Computed values

Q: What does GGA-PBE give for rhombohedral ordered Ge$_{0.75}$Sn$_{0.25}$ (space group R3m, rhombohedral)?
A: The lattice parameter along the a axis is 4.237 angstrom, the lattice constant c is 20.80 angstrom, the mass per unit volume is 5.184 g/cm^3, the ⟨d$_{NN}$⟩ is 2.548 angstrom and the minimum interatomic distance excluding H atoms is 2.495 angstrom.

Task: estimate the vdW-DF result for the neutral point defect Vac$_\text{O}$ (next to 2 Ga and 1 In) in monoclinic ordered In$_{0.5}$GaAl$_{0.5}$O$_{3}$ (space group Cm, monoclinic) (30-atom host supercell, chemical potentials taken from the elemental phases) (remark: doubtful: it includes the strain energy of another functional's geometry).
Answer: defect formation enthalpy ΔH$_{f}$ 2.55 eV

Q: What does GGA-PBEsol give for a (100)-oriented surface of orthorhombic ordered Nb$_{0.5}$Ta$_{0.5}$ (space group Cmmm, orthorhombic) (8.2 Å thin film)?
A: The density of states N(E) averaged over approximately E$_{F}$ ± 0.2 eV is 0.907 states/eV per atom.

As measured, CoSi2 (Fm-3m) has a work function of 4.62 eV (polycrystal).
Q: What does GGA-PBE give for a (111)-oriented surface of fluorite-type CoSi$_{2}$ (18.6 Å thin film)?
A: The work function Φ is 5.10 eV.

Task: estimate the GGA-PBEsol result for a (11$\bar{2}$0)-oriented surface of rhombohedral LiAlS$_{2}$ (space group R3m, rhombohedral) (11.3 Å thin film).
Answer: electron affinity 3.79 eV

Task: estimate the r²SCAN result for monoclinic CdSnGe$_{2}$O$_{7}$ (space group C2, monoclinic).
Answer: lattice parameter along the a axis 6.911 angstrom, b-axis lattice constant 8.670 angstrom, lattice constant c 4.867 angstrom, mass per unit volume 5.689 g/cm^3, ⟨d$_{NN}$⟩ 1.817 angstrom and conventional-cell β 102.1 °

Task: estimate the GGA-PBEsol result for the neutral point defect Vac$_\text{N}$ (next to 2 Ga, 1 Sc and 1 Y) in monoclinic ScGaYAlN$_{4}$ (space group Pm, monoclinic) (32-atom host supercell, chemical potentials taken from the elemental phases).
Answer: defect formation enthalpy ΔH$_{f}$ 2.93 eV

Task: estimate the GGA-PBE result for a (100)-oriented surface of tetragonal Hf$_{4}$N$_{3}$ (space group I4/mmm, tetragonal) (9.1 Å thin film).
Answer: density of states N(E) averaged over approximately E$_{F}$ ± 0.2 eV 0.603 states/eV per atom

In experiments on InSbSe3 (α, orthorhombic), the density is 6.16 g/cm³.
Task: estimate the PBE+D3(BJ) result for InSbSe3 (space group R3m).
Answer: lattice parameter along the a axis 4.013 angstrom, lattice constant c 27.62 angstrom, mass per unit volume 6.122 g/cm^3, ⟨d$_{NN}$⟩ 2.769 angstrom and mean interlayer spacing ⟨d⟩ 9.207 angstrom

When Hf2Ge (I4/mcm) is measured, a = 6.574, c = 5.361 Å (CuAl2 type).
Task: estimate the GGA-PBEsol result for tetragonal Hf$_{2}$Ge (space group I4/mcm, tetragonal).
Answer: lattice parameter along the a axis 6.539 angstrom and lattice constant c 5.259 angstrom

Task: estimate the r²SCAN result for a neutral Pb vacancy in PbSnSe2Te (space group R3m) (35-atom cell).
Answer: density of states N(E) averaged over approximately E$_{F}$ ± 0.4 eV 0.428 states/eV per atom

When HgTe (F-43m) is measured, the electron affinity is 5.5 eV.
Q: What does GGA-PBE give for a (110)-oriented surface of zinc-blende HgTe (9.2 Å thin film)?
A: The electron affinity is 4.17 eV.